rock-salt TiN in Fm-3m, (110) surface, 8.9 Å film; DFT-PBEsol; mean distance to the nearest neighbour 2.033 Å; distance between the film's outermost nuclei 7.376 Å; shortest distance between two atoms 1.976 Å
BiSbS3 in No. 12, freestanding sheet, 2 layers; PBE+D3(BJ); mean distance to the nearest neighbour 2.560 Å; height between the outermost atoms 15.34 Å; mean spacing of the layers 8.866 Å
AlPN2 in No. 12, freestanding sheet, 2 layers; rev-vdW-DF2; mean distance to the nearest neighbour 1.716 Å; height between the outermost atoms 10.15 Å; mean spacing of the layers 6.631 Å
cupric oxide (1 0 1) surface in No. 131, 10.3 Å film; DFT-PBE; mean distance to the nearest neighbour 1.899 Å; distance between the film's outermost nuclei 8.764 Å; shortest distance between two atoms 1.846 Å
AlGaMgO4 in R3m, (11-20) surface, 6.3 Å film; DFT-PBEsol; mean distance to the nearest neighbour 1.855 Å; distance between the film's outermost nuclei 5.439 Å; shortest distance between two atoms 1.783 Å
chalcopyrite-type copper indium telluride (1 1 0) surface, 4.3 Å film; DFT (LDA); mean distance to the nearest neighbour 2.535 Å; distance between the film's outermost nuclei 2.757 Å; shortest distance between two atoms 2.459 Å
ordered Mg0.5Zn0.5Se (11-20) surface in No. 160, 4.1 Å film; DFT-PBE; mean distance to the nearest neighbour 2.428 Å; distance between the film's outermost nuclei 2.569 Å; shortest distance between two atoms 2.396 Å
FeOCl-type zirconium nitride iodide, freestanding sheet, 2 layers; r2SCAN+D3(BJ); mean distance to the nearest neighbour 2.419 Å; height between the outermost atoms 15.83 Å; mean spacing of the layers 9.508 Å
hcp Zn in P63/mmc, (0001) surface, 7.4 Å film; DFT-PBE; mean distance to the nearest neighbour 2.633 Å; distance between the film's outermost nuclei 5.062 Å; shortest distance between two atoms 2.633 Å
CoMn in Pm-3m, (110) surface, 6.0 Å film; DFT-PBEsol; mean distance to the nearest neighbour 2.378 Å; distance between the film's outermost nuclei 4.049 Å; shortest distance between two atoms 2.319 Å
InAl2As3 (11-20) surface in No. 156, 4.2 Å film; DFT-PBE; mean distance to the nearest neighbour 2.460 Å; distance between the film's outermost nuclei 2.877 Å; shortest distance between two atoms 2.419 Å
TiNiGe2 (1 0 0) surface in No. 31, 7.7 Å film; DFT-PBEsol; mean distance to the nearest neighbour 2.453 Å; distance between the film's outermost nuclei 6.173 Å; shortest distance between two atoms 2.342 Å
titanium (1 1 0) surface in No. 225, 12.9 Å film; DFT-PBEsol; mean distance to the nearest neighbour 2.785 Å; distance between the film's outermost nuclei 11.22 Å; shortest distance between two atoms 2.733 Å
beta-molybdenum digermanide (1 0 1) surface in No. 139, 6.2 Å film; DFT-PBE; mean distance to the nearest neighbour 2.650 Å; distance between the film's outermost nuclei 4.994 Å; shortest distance between two atoms 2.636 Å
wurtzite lithium bromide (10-10) surface, 14.3 Å film; DFT-PBEsol; mean distance to the nearest neighbour 2.484 Å; distance between the film's outermost nuclei 12.21 Å; shortest distance between two atoms 2.406 Å
VCo2Sn (1 1 0) surface in No. 225, 4.3 Å film; DFT-PBE (remark: doubtful); mean distance to the nearest neighbour 2.385 Å; distance between the film's outermost nuclei 2.914 Å; shortest distance between two atoms 2.285 Å